Q: What does r²SCAN give for AuGaMn (P-6m2, #187)?
A: The sizes of spin moments (with spin-orbit coupling, Mn) is 4.19 μB.